Calculated properties

crystal; symmetry; case; functional; remark; surface energy γ [J m-2]
rhombohedral Cs4ZnAs2; R-3m, rhombohedral; (11-20)-oriented surface, 12.3 Å slab; r²SCAN+SOC; doubtful: it includes the strain energy of another functional's geometry; 0.23
Ba2Bi; I4/mmm; (100) surface, 5.2 Å film; DFT-r2SCAN; -; 0.33
tetragonal Rb2MgCl2Br2; I4/mmm, tetragonal; (100)-oriented surface, 10.0 Å slab; DFT-PBEsol; -; 0.21
orthorhombic ordered CdS0.5Te0.5; Pmn21, orthorhombic; (100)-oriented surface, 10.9 Å slab; DFT-HSE06; -; 0.26
tetragonal W3Cr2; P4/mmm, tetragonal; (101)-oriented surface, 11.9 Å slab; DFT-HSE06; doubtful: it includes the strain energy of another functional's geometry; 3.16
orthorhombic IrGe; Pnma, orthorhombic; (100)-oriented surface, 5.6 Å slab; DFT (LDA); doubtful: it includes the strain energy of another functional's geometry; 2.51
tetragonal GeSiC; I41md, tetragonal; (110)-oriented surface, 14.2 Å slab; PET-OMat-S (machine-learned potential); -; 1.28
orthorhombic K2Pd3Te4; Fmmm, orthorhombic; (001)-oriented surface, 13.5 Å slab; DFT-r2SCAN; -; 0.09
monoclinic SnTe5; P2/m, monoclinic; (100)-oriented surface, 5.5 Å slab; DFT-PBEsol; -; 0.29
rhombohedral SrAl; R-3m, rhombohedral; (11-20)-oriented surface, 6.7 Å slab; PET-OMAD-S (machine-learned potential); -; 0.66
Sc4Pd2AuGa; R-3m; (10-10) surface, 4.0 Å film; DFT-PBEsol; -; 1.49
hexagonal Ba3Sr3Ca; P63/m, hexagonal; (0001)-oriented surface, 6.9 Å slab; r²SCAN+SOC; doubtful: it includes the strain energy of another functional's geometry; 0.35